GFN1-xTB (tight binding) run on NbW₃S₃Se₅ [Pm, monoclinic] finished: calculated VBM–CBM gap = 0.0 eV